{"compound": "Al5P4As", "space_group": "Cm", "system": "(010) facet, film 5.8 angstroms in thickness", "method": "TM", "IP [eV]": 5.57}
{"compound": "MgCd2ZnO4", "space_group": "P2/m", "system": "neutral cadmium on the zinc site, pure-element reservoirs, 32-atom supercell", "method": "DFT-PBEsol", "energy of formation [eV]": 0.79}
{"compound": "WMo5N6", "space_group": "R32", "system": "substitutional zirconium on the molybdenum site (site 1 of 3), site fraction 1/20", "method": "DFT-PBEsol", "ΔE_sub [eV]": -2.81}
{"compound": "YGeS", "space_group": "I4/mmm", "system": "substitutional bismuth on the germanium site, site fraction 1/10", "method": "DFT-r2SCAN", "remark": "doubtful", "ΔE_sub [eV]": -0.20}
{"compound": "Hf3Ta4C7", "space_group": "P-1", "system": "substitutional tungsten on the hafnium site (site 2 of 2), site fraction 1/6", "method": "DFT-r2SCAN", "ΔE_sub [eV]": 2.88}
{"compound": "Ta2BSe2", "space_group": "R-3m", "system": "two-dimensional structure, layer number N = 1", "method": "rev-vdW-DF2", "D(E) averaged from about 0.2 eV below to about 0.2 eV above EF [states/eV per atom]": 0.347}
{"compound": "MgIn2", "space_group": "I4/mmm", "method": "DFT-PBEsol", "D(E) averaged from about 0.4 eV below to about 0.4 eV above EF [states/eV per atom]": 0.432}
{"compound": "Cd5STe4", "space_group": "I-4m2", "method": "MACE-MPA-0 (machine-learned potential)", "ΔEf [eV atom⁻¹]": -0.50}
{"compound": "γ-MnO2", "space_group": "C2/m", "system": "(001) facet, film 19.6 angstroms in thickness", "method": "HISS", "remark": "not the ground state", "IP [eV]": 9.30}
{"compound": "Au6AgSn", "space_group": "P-6m2", "system": "neutral gold-site vacancy (site 2 of 2), pure-element reservoirs, 24-atom supercell", "method": "r2SCAN+SOC", "remark": "doubtful: it includes the strain energy of another functional's geometry", "energy of formation [eV]": 0.26}
{"compound": "LaIrIn2", "space_group": "Cmcm", "system": "(010) surface, 10.2 Å film", "method": "DFT-PBEsol", "calculated band gap [eV]": 0.00}
{"compound": "Sr2IrO3", "system": "(100) thin film, approximately 7 Å thick, indexed in the ordered unit cell, with Cu on the outermost Ir sites", "method": "optB88-vdW", "remark": "doubtful", "near-EF spin polarization [%]": 10.32, "max. atomic spin moment ms [μ_B]": 0.202}